Calculated properties

r2SCAN predicts that polar orthorhombic (Pca21) Hf0.75Zr0.25O2 with Ga on 12.5% of the cation sites and compensating vacancies on 3.12% of the O sites (stress-free, one quasi-random Hf21Zr7Ga4O62 cell) (remark: not checked against measurements; the polar phase is strongly distorted) has a ⟨ε∞⟩ of 4.63.

PBEsol gives tetragonal (P42/nmc) HfO2 with Ag on 6.25% of the cation sites and compensating vacancies on 4.69% of the O sites (stress-free, one quasi-random Hf30Ag2O61 cell) (remark: not checked against measurements; the tetragonal cell is distorted, and is tetragonal only on average) a ⟨ε∞⟩ of 5.11.

r2SCAN predicts that tetragonal (P42/nmc) Hf0.5Zr0.5O2 with Mg on 6.25% of the cation sites and Nb on 12.5% of the cation sites (stress-free, one quasi-random Hf13Zr13Nb4Mg2O64 cell) (remark: not checked against measurements; the tetragonal cell is distorted, and is tetragonal only on average) has a ⟨ε∞⟩ of 4.96.

LDA gives tetragonal P42/nmc ZrO2 co-doped with La on 3.12% of cation sites and H on 1.56% of anion sites (no applied stress, one SQS realization with cell contents Zr31LaO63H) (remark: not checked against measurements) a ⟨ε∞⟩ of 5.59.

HSE06 predicts that tetragonal (P42/nmc) Hf0.25Zr0.75O2:Al with Al at a cation-site fraction of 6.25% and compensating V_O at an O-site fraction of 1.56% (no applied stress, one SQS realization with cell contents Zr23Hf7Al2O63) (remark: not checked against measurements; the cell is held, and may deform if free) has a ⟨ε∞⟩ of 4.55.

LDA predicts that HfO2:Mg,W (3.12 and 3.12 cat%, respectively) in the monoclinic P21/c phase (no applied stress, one SQS realization with cell contents Hf30MgWO64) (remark: not checked against measurements) has a ⟨ε∞⟩ of 5.05.

LDA predicts that the polar Pca2₁ phase of HfO2 with 6.25 cat.% Na and compensating vacancies on 4.69% of O sites (no applied stress, one SQS realization with cell contents Hf30Na2O61) (remark: not checked against measurements; the polar phase is strongly distorted) has a ⟨ε∞⟩ of 4.95.

r2SCAN+rVV10 predicts that the polar Pca2₁ phase of Hf0.25Zr0.75O2 with 12.5 cat.% La and compensating vacancies on 3.12% of O sites (no applied stress, one SQS realization with cell contents Zr21Hf7La4O62) (remark: not checked against measurements; the polar phase is strongly distorted) has a ⟨ε∞⟩ of 4.88.

LDA predicts that tetragonal (P42/nmc) ZrO2 co-doped with 3.12 at.% Ge and 3.12 at.% Ce (cation basis) (no applied stress, one SQS realization with cell contents Zr30GeCeO64) (remark: not checked against measurements) has a ⟨ε∞⟩ of 5.65.

r2SCAN+rVV10 predicts that monoclinic (P21/c) ZrO2 with Na on 6.25% of the cation sites and compensating vacancies on 4.69% of the O sites (stress-free, one quasi-random Zr30Na2O61 cell) (remark: not checked against measurements) has a ⟨ε∞⟩ of 4.67.

PBEsol predicts that the polar Pca2₁ phase of HfO2 with 3.12 cat.% Y and 3.12 cat.% P (no applied stress, one SQS realization with cell contents Hf30YPO64) (remark: not checked against measurements) has a ⟨ε∞⟩ of 5.04.

PBEsol gives Hf0.5Zr0.5O2 (monoclinic, P21/c) with an Se anion-site fraction of 1.56% (no applied stress, one SQS realization with cell contents Hf16Zr16O63Se) (remark: not checked against measurements) a ⟨ε∞⟩ of 5.32.

PBEsol gives tetragonal (P42/nmc) Hf0.25Zr0.75O2:Ca with Ca at a cation-site fraction of 6.25% and compensating V_O at an O-site fraction of 3.12% (no applied stress, one SQS realization with cell contents Zr23Hf7Ca2O62) (remark: not checked against measurements; the tetragonal cell is distorted, and is tetragonal only on average) a ⟨ε∞⟩ of 5.31.

PBEsol gives the polar Pca2₁ phase of HfO2 with 6.25 cat.% Sc and 6.25 cat.% P (no applied stress, one SQS realization with cell contents Hf28Sc2P2O64) (remark: not checked against measurements) a ⟨ε∞⟩ of 5.00.

HSE06 gives tetragonal P42/nmc HfO2 co-doped with La on 12.5% of cation sites and F on 6.25% of anion sites (no applied stress, one SQS realization with cell contents Hf28La4O60F4) (remark: not checked against measurements; the tetragonal cell is distorted, and is tetragonal only on average) a ⟨ε∞⟩ of 4.29.

r2SCAN+rVV10 gives the polar Pca2₁ phase of HfO2 with 12.5 cat.% Al and 6.25 cat.% Mo (no applied stress, one SQS realization with cell contents Hf26Al4Mo2O64) (remark: not checked against measurements) a ⟨ε∞⟩ of 4.79.

LDA predicts that tetragonal (P42/nmc) Hf0.5Zr0.5O2 co-doped with 3.12 at.% Mg and 6.25 at.% Ta (cation basis) (no applied stress, one SQS realization with cell contents Zr15Hf14Ta2MgO64) (remark: not checked against measurements) has a ⟨ε∞⟩ of 5.41.

HSE06 gives Pca2₁ ZrO2 with Ce on 12.5% of cation sites, the dopants filling neighbouring cation planes one after another along a (Zr28Ce4O64 supercell, cell shape and volume relaxed to zero stress) (remark: not checked against measurements) a ⟨ε∞⟩ of 4.80.

PBEsol gives P42/nmc-phase Hf0.5Zr0.5O2 with 3.12% Ca cation substitution, charge-compensated by vacancies on 1.56% of O sites, plus uncompensated vacancies on another 1.56% of O sites (no applied stress, one SQS realization with cell contents Zr16Hf15CaO62) (remark: not checked against measurements) a ⟨ε∞⟩ of 5.57.

LDA gives ZrO2:Y,V (6.25 and 6.25 cat%, respectively) in the monoclinic P21/c phase (no applied stress, one SQS realization with cell contents Zr28Y2V2O64) (remark: not checked against measurements) a ⟨ε∞⟩ of 5.52.

HSE06 predicts that tetragonal (P42/nmc) HfO2 co-doped with 6.25 at.% La and 6.25 at.% P (cation basis) (no applied stress, one SQS realization with cell contents Hf28La2P2O64) (remark: not checked against measurements; the tetragonal cell is distorted, and is tetragonal only on average; the cell is held, and may deform if free) has a ⟨ε∞⟩ of 4.29.

r2SCAN+rVV10 predicts that tetragonal (P42/nmc) Hf0.75Zr0.25O2 with Gd on 12.5% of the cation sites and compensating vacancies on 3.12% of the O sites (stress-free, one quasi-random Hf21Zr7Gd4O62 cell) (remark: not checked against measurements; the cell is held, and may deform if free; nearer to cubic than to tetragonal) has a ⟨ε∞⟩ of 4.76.

r2SCAN+rVV10 predicts that tetragonal (P42/nmc) Hf0.5Zr0.5O2 co-doped with 6.25 at.% Al and 6.25 at.% P (cation basis) (no applied stress, one SQS realization with cell contents Hf14Zr14Al2P2O64) (remark: not checked against measurements; the tetragonal cell is distorted, and is tetragonal only on average) has a ⟨ε∞⟩ of 4.67.

PBEsol gives orthorhombic Pca2_1 Hf0.5Zr0.5O2 with Gd and Ti on 6.25% and 3.12% of the cation sites and compensating V_O on 1.56% of the O sites (no applied stress, one SQS realization with cell contents Zr15Hf14Gd2TiO63) (remark: not checked against measurements) a ⟨ε∞⟩ of 5.32.